DFT results

Q: What does DFT-r2SCAN give for the (107) surface of Ir4GaAl2 (I4/mmm)?
A: The workfunction is 5.1 eV.